Simulation summary

Compound; Case; Functional; Remark; Result
reaction CH3CH2I* → C2H5* + I* on Ru(0001) precovered with 1.3 DMBD per nm²; 1.59 nm² cell, dmbd: 2,3-dimethylbutadiene; rev-vdW-DF2; "this method missed its lab check on clean surfaces' barriers; the clean surface's cell may differ in width; further bonds break past the saddle"; transition-state energy relative to that on the clean surface, both referenced to the gas phase 0.21 eV
hydroxyl-terminated alpha-Al2O3(1-102) with 4.1 terminal and 4.1 bridging OH groups per square nanometer; "surface Al atom (bonded to 6 O; 1.6 Å below the adsorbate-free surface's top heavy atom) beside reacted H2S (split into SH (on Al) and H (on O)), adsorption density 0.82 nm⁻²"; HSE06 ΔSCF on r²SCAN+rVV10 geometries; "its lab check passed, but had no case like this; its calibration, in a metal, may not carry over; other products may be lower"; Al 2p3/2 core ionization energy (relative to the vacuum level of the surface with no adsorbate, calibrated using one experimental peak) 79.18 eV
Al,W-codoped polar orthorhombic HfO2 (Pca2₁) with 6.25% Al and 3.12% W on the cation sites; mechanically free, single Hf29Al2WO64 SQS, monodomain, long axis as 1, polarization as 3, sign of P taken from the fluorite reference; r2SCAN; not checked against measurements; "elastic stiffness constant C11 253 GPa; elastic stiffness constant C22 381 GPa; elastic stiffness constant C33 385 GPa; elastic stiffness constant C23 114 GPa; elastic stiffness constant C13 57 GPa; elastic stiffness constant C12 86 GPa"
Si; Bi–vacancy pair, charge -1, spin 1, about C3v symmetry, nucleus: Si with 4 Si at 2.36 to 2.37 Å, 2.36 Å from the atom with the most spin, mean of 6 alike; HSE06; the isotropic part lacks core polarization; "isotropic HFCC of ²⁹Si -5.27 MHz; silicon-29 dipolar hyperfine coupling constant (A∥ − A_iso)/2 -1.97 MHz"
monoclinic HfO2; Si-on-Hf substitution neighboring a vacant O site, O sublattice position coordinated by 3 Hf atoms, mean separation 2.08 Å, total spin magnetization 0 μB (charge state -2), 1 μB (charge state -3), metastable state of the -3 defect; r2SCAN; "a lower electronic state was found; it has rearranged away from the named sites; one charge is never the lowest (negative U); such values missed their lab check"; "relaxation energy in charge state -2, from the equilibrium geometry of charge state -3 0.99 eV; S (q = -2, from the q = -3 geometry) 41; effective harmonic phonon energy of the q = -2 potential energy curve in the -2/-3 configuration coordinate diagram 19 meV; effective harmonic phonon energy of the q = -3 potential energy curve in the -2/-3 configuration coordinate diagram 19 meV"
amorphous-phase Ga2O3; O atom (bonded to 3 Ga at 1.86 to 1.95 Å) (the lower in coupling of 2 such), undefected host, quenched structure no. 6; r2SCAN; "such values missed their lab check; a learned potential made the glass"; "¹⁷O quadrupole coupling constant (C_Q) 6.06 MHz; electric-field-gradient (EFG) asymmetry η 0.53"
reaction SiH3CH3* → CH3* + SiH3* on Si-terminated tetragonal MoSi2(112) precovered with 6.5 CH3 per nm²; 1.24 nm² surface supercell; harmonic transition-state theory on optB88-vdW//rev-vdW-DF2; "the same calculation in rev-vdW-DF2 missed its lab check on clean surfaces' barriers; the layer has a lower arrangement that the search missed; the barrier may be far too high, as the path may not begin at the reactant's lowest pose; the surface itself rearranges; counts from the reactant's rearranged layer; the top may be too high, as its layer is in a higher form than the reactant's; may include a further rebuilding of the surface"; common logarithm of the reaction probability per surface collision from the gas phase at 300 °C, layer blocking not included -28.4
β-Si3N4(0001) with 6.0 NH2 and 6.0 NH per nm²; "band of the antisymmetric N-H stretch of weakly hydrogen-bonded NH2 bonded to Hf and Si (the higher in wavenumber of 2 such; one mode per cell) at the reacting site after the step N-HfCl2(NH2)* + NH3 → N-HfCl(NH2)2* + HCl (earlier: HfCl4 binds at N-H and loses Cl as HCl, then NH3 replaces the grafted group's Cl with NH2, releasing HCl), 1.5 nm² cell"; rev-vdW-DF2; the product may have lower forms; mean bond length ⟨r⟩ of the stretching bonds 1.021 Å
the reaction RhF6* → RhF5* + F* on Al/Rh-terminated RhAl(110) precovered with 15.8 Rh per nm²; 1.01 nm² cell; harmonic transition-state theory on rev-vdW-DF2; "this method missed its lab check on clean surfaces' barriers; the surface itself rearranges; may be too fast, as any rise to the separated fragments isn't counted"; log10 of the reaction probability per incident gas molecule at 300 °C 0.0
4H-SiC(000-1):H (one H per top C atom) following adsorption of 1.0 HCl per square nanometre; surface unit cell of 0.98 nm²; HSE06//r²SCAN+rVV10; "a rebuilt layer, which a real surface needn't reach; on the hexagonally stacked one of this polytype's two terraces; r2SCAN+rVV10 missed its lab check on level shifts"; "E_HOMO of the slab's top half (vs. vacuum level) -5.23 eV; E_CBM − E_vac for the slab's top half -1.73 eV"
pristine RuAl(110); ordered monolayer of the thiol C7H8S (R-SH → RS* + ½ H2, R = benzyl), 3.99 molecules/nm², 2 per cell; BEEF-vdW on rev-vdW-DF2 geometries; "this kind of calculation missed its lab check; r2SCAN+rVV10's magnetism here may be an artefact; such changes were mostly too negative"; WF shift vs. uncoated substrate -0.99 eV
O vacancy near the interface of SiO2 on a Si0.5Ge0.5(001) layer strained to the Si lattice; 5.7 Å into the amorphous SiO2 from interface 1, total charge +1, reaction: Si-H-Si → Si-Si + H on a nearby anion; r2SCAN; "one path at one site in one model; not checked against measurements"; ΔE‡ (forward) 2.47 eV